formula & symmetry & case & method & remark & result \\
\hline
reaction Ru(dmbd)(CO)3* → Ru(CO)3* + dmbd* on Al-terminated RuAl(100) precovered with 22.3 Ru per nm² & - & 1.61 nm² cell, dmbd: 2,3-dimethylbutadiene & rev-vdW-DF2 & this method missed its lab check on clean surfaces' barriers; the surface itself rearranges; the layer rearranges into a higher form than its reference, and a lower one may exist; the search may have missed a lower arrangement of the layer; no saddle was found on the path; it binds differently on the clean surface; the clean surface's value is doubtful & energy of the proposed path's top less that on the clean surface, both relative to the gas -4.42 eV \\
aqueous conversion of [Ti(H2PO4)2(OH)3(H2O)]⁻ (octahedral, singlet, ligand bound by 2 phosphoryl O, protonated at phosphoryl O ×4) to [Ti(HPO4)(H2PO4)(OH)2(H2O)]⁻ (octahedral, singlet, ligand bound by 3 phosphoryl O, protonated at phosphoryl O ×3) & - & balanced by liquid water; ligand, in any protonation state: phosphate & ωB97M-V/SMD//B3LYP-D4 with no outer waters & not checked against measurements & standard Gibbs energy change at 25 °C -9.8 kJ/mol \\
MgZnO2 (Pmc21) with Sb on 12.5% of the Zn sites (2.6×10²¹ cm⁻³) & - & ordered alloy, periodic array of neutral dopants, at the undoped r2SCAN lattice, site symmetry m, no spin-orbit coupling & r2SCAN & not checked against measurements; the host is distorted throughout the cell; another form is close in energy, and other methods may prefer it & mean energy of the majority-spin Sb p level in the conduction band (above the valence band edge) 4.83 eV; bottom of the majority-spin Sb p level in the conduction band (above the valence band edge) 3.97 eV; top of the majority-spin Sb p level in the conduction band (above the valence band edge) 6.22 eV; filling of the majority-spin Sb p level in the conduction band 0.0 %; share on Sb of the majority-spin Sb p level in the conduction band 41 % \\
H-transfer step from adsorbed CHCHCHCCHCH to the Rh(100) surface, CHCHCHCCHCH* → CHCHCCHCHC* + H* & - & - & optB88-vdW//rev-vdW-DF2 & the same calculation in rev-vdW-DF2 missed its lab check & activation barrier from the adsorbed reactant 0.73 eV \\
gaseous RhCl & - & name: rhodium monochloride & G0W0@ωB97X-D3(BJ)//ωB97X-D3(BJ) & not checked against measurements & binding energy of occupied level 7 (counted from the highest, with levels of like energy grouped) 11.5 eV; binding energy of occupied level 8 (counted from the highest, with levels of like energy grouped) 11.7 eV; binding energy of occupied level 9 (counted from the highest, with levels of like energy grouped) 11.8 eV; binding energy of occupied level 10 (counted from the highest, with levels of like energy grouped) 12.6 eV; binding energy of occupied level 11 (counted from the highest, with levels of like energy grouped) 23.0 eV \\
Mg/Nb co-substituted Pca2₁ ZrO$_{2}$ (Mg on 6.25% of cation sites, Nb on 12.5% of cation sites) & - & unstressed, disorder represented by a single Zr$_{26}$Nb$_{4}$Mg$_{2}$O$_{64}$ quasirandom cell & PBEsol & - & mean static permittivity (at fixed strain) 28.3; static permittivity along the long axis a (at fixed strain) 24.1; static permittivity along b (at fixed strain) 30.9; static permittivity along the polar axis c (at fixed strain) 30.0 \\
monolayer WS2 on a polar monolayer of α-In2Se3 & - & √7×√7 on 2×2 cells, rotated by 19°, the polar layer strained to fit, the polar layer's dipole towards WS2, which lies on its fourfold side & rev-vdW-DF2 with spin-orbit coupling & not checked against measurements & valence band offset (WS2's edge minus the polar layer's) -0.220 eV; valence band edge of WS2 relative to the vacuum below the polar layer -6.821 eV; conduction band offset (WS2's edge minus the polar layer's) 0.619 eV; conduction band edge of WS2 relative to the vacuum below the polar layer -5.232 eV \\
hydroxylated α-Al2O3(0001), with 15.3 bridging OH per nm² & - & reaction O-H* + Ga2Cl6 → O-Ga2Cl5* + HCl (first ligand exchange), 1.37 nm² cell & r2SCAN+rVV10 & this method missed its lab check on barriers; a barrierless path may exist; a higher saddle may lie on the way & activation barrier (from the adsorbed state) 1.20 eV; transition-state energy (relative to the separated reactants) -1.27 eV \\
bare tetragonal SrTiO3(001), SrO-ended & - & ordered monolayer of the thiol C18H38S (R-SH → RS* + H*, R = octadecyl, H* on a surface anion), grafting density 4.95 molecules/nm², 3 per simulation cell & rev-vdW-DF2 & protons moved, so the layer isn't quite the equation's product & number of gauche bonds in the tails 0 per cell; mean number of bonds to the surface 2 per molecule; mean bond length from the molecule's S to the surface's Sr 3.14 Å \\
pristine β-Si$_{3}$N$_{4}$(0001) & - & F atom (in F4Mo; bonded to Mo, and to Si of the surface) of reacted MoF6 (split into F3Mo (on N) and 3 × F (on Si)), coverage 0.67 × 10¹⁴ cm⁻² & r2SCAN ΔSCF on r2SCAN+rVV10 geometries & not checked against measurements; the surface is metastable, as it has a lower form; other products may be lower & core-level F 1s binding-energy shift (relative to F bonded to Mo in gaseous MoF6) -0.49 eV; initial-state part of the F 1s shift (relative to F bonded to Mo in gaseous MoF6) 0.15 eV; final-state (screening) part of the F 1s shift (relative to F bonded to Mo in gaseous MoF6) -0.64 eV \\
C & Fd-3m & Mo on C's site, charge -1, spin 1/2, about D2d symmetry, nucleus: C with 4 C at 1.52 to 1.54 Å, 5.06 Å from the atom with the most spin, mean of 4 alike & HSE06 & - & principal ¹³C hyperfine value (smallest in size) 2.52 MHz; principal ¹³C hyperfine value (middle in size) 2.55 MHz; principal ¹³C hyperfine value (largest in size) 3.00 MHz; core-polarization part of the isotropic ¹³C hyperfine coupling 0.02 MHz \\
amorphous InGaZnO$_{4}$ surface carrying 6.9 × 10¹⁴ OH/cm² & - & band of the O-H stretch of OH bonded to Ga and In (one mode per cell) at the reacting site before the step O-H* + MoO2Cl2 → O-MoO2Cl* + HCl, A$_{cell}$ = 1.2 nm² & r2SCAN+rVV10 & not checked against measurements; one small patch, and a learned potential made the glass & infrared intensity (per cell, field normal to the surface) 14 km/mol \\
monoclinic HfO2 & P21/c & Lu on Hf's site next to S on O's site, charge +1, on the O site with 3 Hf at 2.04 to 2.14 Å, atom: Lu with 6 O at 2.09 to 2.28 Å and 1 S at 2.69 Å, part of the defect & r2SCAN ΔSCF & such values missed their lab check, which had only other elements & core-level Lu 4d binding-energy shift (relative to Lu on Hf's site at charge -1) 0.87 eV; initial-state part of the Lu 4d shift (relative to Lu on Hf's site at charge -1) 0.99 eV; final-state (screening) part of the Lu 4d shift (relative to Lu on Hf's site at charge -1) -0.12 eV \\
4H-silicon carbide & - & $\mathrm{Ti_{Si}}$-$\mathrm{C_{i}}$, 4H polytype, charge -1, spin 1/2, on the quasi-cubic site of Si, about Cs symmetry, nucleus: Ti with 5 C at 1.91 to 2.09 Å, part of the defect, 1.91 Å from the atom with the most spin & HSE06 & transition-metal guests' couplings missed their lab check; much of the isotropic part may be the PAW potential's error; the orbital term is left out, and may be large & principal ⁴⁷Ti hyperfine value (smallest in size) 4.56 MHz; principal ⁴⁷Ti hyperfine value (middle in size) 5.12 MHz; principal ⁴⁷Ti hyperfine value (largest in size) 11.4 MHz; core-polarization part of the isotropic ⁴⁷Ti hyperfine coupling 6.28 MHz \\
combined HF and H$_{3}$O⁺ cleavage of the Si-O bond of Si(OH)$_{3}$-OSi(CH$_{3}$)$_{3}$, a cluster model of a silylated oxide or low-k film, in water & - & 3 additional explicit water molecules, 1 M preassociated etchant, associative pathway & ωB97M-V/C-PCM//B3LYP-D4 & this method missed its lab check & Gibbs energy of the third intermediate relative to the separated reactants (adduct, 25 °C) 30.5 kJ/mol; Gibbs energy of the fourth transition state relative to the separated reactants (Si-O breaks, 25 °C) 37.0 kJ/mol; Gibbs energy of the product complex relative to the separated reactants (25 °C) 15.6 kJ/mol \\
AsH$_{3}$/Si$_{0.5}$Ge$_{0.5}$(100) adsorption system, clean p(2×2) substrate with buckled dimers & - & molecular adsorption, coverage 0.82 nm⁻² & r2SCAN+rVV10 & this method missed its lab check; one random arrangement of the alloy; at best metastable, as a reacted form is lower in r2SCAN+rVV10 & adsorption energy (negative if bound) -0.98 eV \\
amorphous Ga2O3 & - & O atom (bonded to 3 Ga; 3.70 Å from the defect) at an O vacancy holding one H (charge -1; as H on metal; the missing O was bonded to 3 Ga; nearest metals Ga at 1.7 Å, Ga at 1.9 Å, Ga at 2.1 Å, Ga at 3.1 Å and Ga at 3.3 Å) & r2SCAN & not checked against measurements; a learned potential made the glass; metals trap two of the electrons; includes a lasting rearrangement of the glass; without the cell's charged background, about 0.2 eV higher per unit of positive charge; with the core hole its sign may differ & initial-state O 1s binding-energy shift (relative to its element's mean in the defect-free film) 0.53 eV; initial-state O 1s binding-energy shift (relative to the same atom without the defect) 0.20 eV \\
reaction MoH2(EtCp)2* + O* → MoH2(EtCp)* + cyclo[C(CH2CH3)(O)CHCHCHCH]* on Mo(110) & - & - & harmonic transition-state theory on RPBE//rev-vdW-DF2 & an adsorbate's ring lies on the surface, and has nearly left its metal; the saddle is only one stage's, and another may be higher; the barrier may be too low, as DFT didn't follow the whole path; DFT didn't follow the whole path & log10 of the forward rate constant in s⁻¹ (200 °C, per site at unit coverages) -9.5; log10 of the forward rate constant in s⁻¹ (300 °C, per site at unit coverages) -5.7; log10 of the forward rate constant in s⁻¹ (400 °C, per site at unit coverages) -3.0 \\
bare Pt(111) & - & C atom (in CH3; bonded to 3 H, and to Pt of the surface) of the adsorbed product of the step InMe3 → InMe2* + Me*, coverage 0.94 per nm² & PBEsol ΔSCF on r2SCAN+rVV10 geometries & not checked against measurements; the program warned about the relaxation's electronic state; the product may have lower forms & core-level C 1s binding-energy shift (relative to C bonded to 3 H and In in gaseous InMe3, after adding the adsorbate-free surface's work function) -0.57 eV \\
acid-promoted Si-O bond cleavage of Si(CH$_{2}$OH)(OH)$_{2}$-OSiH$_{3}$ by H$_{3}$O⁺ in aqueous solution, a cluster model for low-k dielectrics and silane monolayers & - & associative attack at 1 molar etchant, with 3 more water molecules included explicitly & PBE0-D3(BJ)/SMD//B3LYP-D4 & this method missed its lab check; probably too high, as the hydronium must stay beside the bond & Gibbs energy of the reactant complex relative to the separated reactants (25 °C) 15.5 kJ/mol; Gibbs energy of the intermediate relative to the separated reactants (adduct, 25 °C) 81.2 kJ/mol; Gibbs energy of the product complex relative to the separated reactants (25 °C) 40.5 kJ/mol \\
amorphous gallium zinc oxide with an atomic Ga:Zn ratio of 1:1 & - & Ga atom (bonded to 4 O; 2.58 Å from the defect) at interstitial H (charge +1; as a hydroxyl; nearest metals Zn at 2.3 Å, Ga at 2.6 Å, Ga at 2.6 Å, Zn at 2.6 Å and Zn at 2.7 Å) & r2SCAN & not checked against measurements; a learned potential made the glass; without the cell's charged background, about 0.2 eV higher per unit of positive charge; with the core hole its sign may differ & initial-state Ga 1s binding-energy shift (relative to its element's mean in the defect-free film) 0.17 eV; initial-state Ga 1s binding-energy shift (relative to the same atom without the defect) 0.33 eV \\
bare tetragonal W2N(001), of the β-Mo2N type & - & etch step *NH + HCl(g) → Cl (on 2 W) + *NH-H (HCl splitting its H-Cl bond; once the site has reacted with 1 HCl), A = 1.46 nm² per surface cell & r2SCAN+rVV10 & the reference surface relaxed to a lower form; the saddle covers only a later part of the step; the surface is metastable, as it has a lower form & N-H distance at the transition state (a bond that the reaction forms) 1.19 Å; Cl-H distance at the transition state (a bond that the reaction breaks) 3.00 Å; lower bound on the transition state's imaginary frequency 436 cm-1 \\
amorphous gallium zinc oxide with an atomic Ga:Zn ratio of 5:1 & - & O atom (neighbours Ga at 1.84 Å (which has 4 O), Ga at 1.87 Å (4 O), Ga at 1.97 Å (5 O); 3.14 Å from the defect) at an O vacancy (charge +2; the missing O was bonded to 3 Ga; nearest metals Ga at 1.5 Å, Ga at 2.0 Å, Ga at 2.8 Å, Ga at 3.0 Å and Ga at 3.4 Å), broadened by 1 eV, energy scale aligned to the experimental peak of ZnO & r2SCAN with a full core hole & not checked against measurements; a learned potential made the glass & peak cross-section of the O K-edge absorption (1st of 3 peaks) 1.15 Mb; peak cross-section of the O K-edge absorption (2nd of 3 peaks) 0.96 Mb; peak cross-section of the O K-edge absorption (3rd of 3 peaks) 0.79 Mb \\
Aurivillius-phase SrBi2Ta2O9 & Cmc21 & interstitial F & r2SCAN & the guest may have taken a host atom's site; this charge state isn't settled & distance from the F atom to its nearest neighbour, Ta (charge +5) 2.01 Å \\
wurtzite aluminum nitride & - & $\mathrm{Sc_{Al}}$-$\mathrm{Vac_{Al}}$, charge 0, spin 3/2, about Cs symmetry, nucleus: Sc with 4 N at 2.00 to 2.11 Å, part of the defect, 4.44 Å from the atom with the most spin & HSE06 & transition-metal guests' couplings missed their lab check & principal ⁴⁵Sc hyperfine value (smallest in size) -1.89 MHz; principal ⁴⁵Sc hyperfine value (middle in size) -4.70 MHz; principal ⁴⁵Sc hyperfine value (largest in size) -4.83 MHz; core-polarization part of the isotropic ⁴⁵Sc hyperfine coupling 0.36 MHz \\
otherwise clean InN(10-10) & - & reaction Ga(CH3)3(g) + NH2* → NH(Ga(CH3)2)* + CH4(g) (exchange with a surface group; the two bonds swap partners) at a surface In atom, a neighbouring N bears H, 1.61 nm² cell & r2SCAN+rVV10 & not checked against measurements; the surface rearranged as it relaxed & adsorption energy before reaction (negative if bound) -2.03 eV; reaction energy (from the separated reactants to the separated products) -1.16 eV; reaction energy (from the separated reactants to the adsorbed products, before desorption) -1.26 eV; desorption energy of the gaseous product 0.10 eV \\
zinc-blende gallium phosphide & F-43m & $\mathrm{Li_{Ga}}$ center & HSE06 & - & distance from the Li atom to its nearest neighbour, P (charge -1) 2.32 Å; displacement of the Li atom from the lattice site (charge -1) 0.08 Å \\
gas-phase ion-pair formation e⁻ + BCl2(iPr-amd) → BCl2⁻ + iPr-amd⁺ (rearranged) + e⁻ & - & iPr-amd: N,N'-diisopropylacetamidinato & ωB97M-V//ωB97X-D3(BJ) & not checked against measurements & thermochemical threshold energy at 0 K 9.58 eV \\
the sublimation Zn2(C6H12NS2)4(s) → Zn2(C6H12NS2)4(g) (C6H12NS2 has SMILES CCN(C(=S)[S-])C(C)C) & - & molecular crystal, space group P21/c, 2 formula units per primitive cell & rev-vdW-DF2 & this method missed its lab check on differences between like compounds & change in zero-point energy on sublimation -1.9 kJ/mol \\
the aqueous conversion of [Hg(C2H4NO2)(OH)(H2O)] (distorted seesaw, singlet, ligand bound by 1 amine N and 1 carboxyl O) to [Hg(C2H4NO2)(OH)(H2O)2] (seesaw, singlet, ligand bound by 1 amine N) & - & balanced by liquid water; ligand, in any protonation state: glycinate & PBE0-D3(BJ)/SMD//B3LYP-D4 with no outer waters & not checked against measurements & standard Gibbs energy change at 25 °C 20.0 kJ/mol \\
SiCl$_{2}$F$_{2}$ on the Si/Ti-terminated (0001) surface of Ti$_{5}$Si$_{3}$ & - & - & RPBE//rev-vdW-DF2 & the same calculation in rev-vdW-DF2 missed its lab check; the program warned about an electronic state & adsorption energy (negative if bound) -0.97 eV; formation energy (against HF(g), SiH4(g), HCl(g) and H2(g)) -4.65 eV \\
baddeleyite (zirconium dioxide) & - & $\mathrm{La_{Zr}}$-$\mathrm{Nb_{Zr}}$, defect charge of 0 & r2SCAN & - & Bader charge of O (one atom 2.9 Å from the defect's centre, the higher in value of 2 sorts there) -1.24 e; Bader charge of O (one atom 3.0 Å from the defect's centre) -1.26 e; Bader charge of O (one atom 3.1 Å from the defect's centre) -1.35 e; Bader charge of O (one atom 3.4 Å from the defect's centre) -1.35 e; Bader charge of O (one atom 3.8 Å from the defect's centre) -1.33 e; Bader charge of O (one atom 3.9 Å from the defect's centre) -1.35 e \\